Computed values

Task: estimate the DFT (r2SCAN) result for Ga-site Sb (SbGa) in β-Ga2O3 (Wyckoff letter i, multiplicity 4, bonded to 6 O, mean bond length 2.00 Å) (remark: this charge state isn't settled).
Answer: Bader charge on Sb for defect charge state q = +2 3.11 e and Bader charge on Sb for defect charge state q = 0 2.07 e

Task: estimate the DFT (r2SCAN) result for Sb on Si's site in Si2CN4 (Aea2) (remark: this charge state isn't settled).
Answer: Bader charge on Sb for defect charge state q = -3 1.67 e

Q: What does DFT (r2SCAN) give for Sb on In's site in bixbyite In2O3 (Ia-3) (on the 8a site with 6 O neighbours at a mean 2.18 Å)?
A: The Bader charge on Sb for defect charge state q = +2 is 3.03 e.